formula & space group & case & theory & remark & result \\
\hline
diamond cubic Si & - & boron interstitial defect, charge state -1 & PBEsol & rough, as its electronic state depends on the k-points; sensitive to a small gap between the defect's levels & spring constant for stretching between boron and the closest silicon atom 10.2 eV/Å²; bond-stretching force constant between boron and its 2nd closest silicon atom 9.5 eV/Å²; spring constant for stretching between boron and the 3rd to 4th closest silicon atoms 5.5 eV/Å² \\
isolated Sb adatom at the B-type step (triangular microfacet) on Pt(111) & - & - & transition-state theory on PBEsol & the same calculation in r2SCAN+rVV10 missed its lab check on barriers & hopping rate per path for step descent at 25 °C 36 s⁻¹; hopping rate per path for step descent at 100 °C 5300 s⁻¹; hopping rate per path for step descent at 250 °C 1.6e+06 s⁻¹; hopping rate per path for step descent at 400 °C 3.7e+07 s⁻¹ \\
gas-phase addition Mo((CH3)3CN)2Cl2 + BCl3 → Mo(BCl2NC(CH3)3)((CH3)3CN)Cl3 & - & - & ωB97M-V//ωB97X-D3(BJ) & not checked against measurements & enthalpy of reaction at 298 K -63.9 kJ mol⁻¹; reaction Gibbs energy ΔrG at 100 °C and 1 bar 7.0 kJ mol⁻¹; reaction Gibbs energy ΔrG at 200 °C and 1 bar 26.5 kJ mol⁻¹; reaction Gibbs energy ΔrG at 300 °C and 1 bar 45.8 kJ mol⁻¹; reaction Gibbs energy ΔrG at 400 °C and 1 bar 65.1 kJ mol⁻¹ \\
rutile TiO2 with 1 In for Ti and 1 F for O in 16 formula units & - & lowest arrangement found, stress-free, space group Cm, the ideal rutile cell's axes a ≤ b & PBEsol on r2SCAN+rVV10 geometries & not checked against measurements & average Born effective charge of O along the a axis -2.99 e; average Z*bb(O) -2.99 e; mean Born effective charge Z*cc of O -3.66 e; average Born effective charge of F along the a axis -1.74 e; average Z*bb(F) -1.74 e; mean Born effective charge Z*cc of F -1.71 e \\
the reaction Si3H8* → SiH3SiH2* + SiH3* on Ni/Si-terminated NiSi(111) precovered with 1.9 dmap per nm² & - & 1.54 nm² cell, dmap: 1-dimethylamino-2-propoxide & rev-vdW-DF2 & not checked against measurements; an adsorbed state may be short-lived; it may split as it lands; the layer has a lower arrangement that the search missed & ΔrE for separately adsorbed species -1.20 eV \\
(10-10)-oriented AlN whose outermost Al atoms each carry one NH2 and whose outermost N atoms each carry one H & - & Mo atom (bonded to 2 O and 2 Cl, and to 2 N of the surface) of intact adsorbed MoO2Cl2, surface concentration Γ = 1.08 nm⁻² & r2SCAN+rVV10 & - & length of the shortest molybdenum–oxygen bond 1.68 angstrom; longest Mo–O bond 1.72 angstrom; length of the shortest molybdenum–chlorine bond 2.31 angstrom; longest Mo–Cl bond 2.54 angstrom; length of the shortest bond from molybdenum to surface nitrogen 2.22 angstrom; longest Mo–N bond length to the surface 2.41 angstrom \\
gas-phase protolysis Mo(CH2CHCH2)Cp(CO)2 + HBr → MoCpBr(CO)2 + CH3CHCH2 & - & - & ωB97X-D3(BJ) & - & Mo-Br bond length in the first product (bond formed by the reaction) 2.45 angstrom; Mayer bond index for the Mo-Br bond formed in the first product 1.01; Mo Hirshfeld charge (first product) 0.38 e; length of the new hydrogen–carbon bond in the second reaction product 1.10 angstrom; Mayer bond order of the new H-C bond in the second product 0.96 \\
ZrSi2 & #63 & vacancy-mediated chromium diffusion, substitutional on the Zr site, bound to V_Zr, lattice parameters c < a < b & optB86b-vdW on r2SCAN geometries & the same calculation in r2SCAN missed its lab check; may not be converged with the cell's size; an upper bound & activation energy for diffusion with a frozen-in vacancy concentration 3.87 eV \\